Computed values

Q: What does MS2 give for In$_{2}$GaAl$_{3}$As$_{4}$Sb$_{2}$ (Cm) (remark: doubtful: it includes the strain energy of another functional's geometry)?
A: The energy of mixing from In3Al3As4Sb2 and Ga3Al3As4Sb2 in the Cm structure is 19.85 meV/atom.